Calculated properties

DFT (r2SCAN) predicts that Li in an interstitial position (Li<sub>i</sub>) in diamond cubic silicon (tetrahedral T<sub>d</sub> center with net charge +1) has a Li–Si separation averaged over 4 neighbours of the defect's lithium atom (64-site supercell, single-k-point sampling) of 2.439 Å and a net μ<sub>spin</sub> of 0 Bohr magnetons.